DFT results

Within r²SCAN+rVV10, bis(ethylbenzene)molybdenum adsorbed on a full inhibitor layer of (dimethylamino)trimethylsilane (bound by SiMe3(NMe2) → SiC5H14N* + ½ H2; 2.0 per nm²), less one molecule per cell, on clean tungsten (110) surface (1.48 nm² cell) is found to have a nearest-neighbor distance from the molecule's H to surface W of 1.89 Å, a nearest-neighbor distance from the molecule's C to surface W of 2.31 Å, a nearest-neighbor distance from the molecule's Mo to surface W of 2.60 Å, a Mo height of the precursor above the pristine layer's top heavy atom of -2.7 Å and a net Bader charge on the adsorbed molecule of -1.09 e.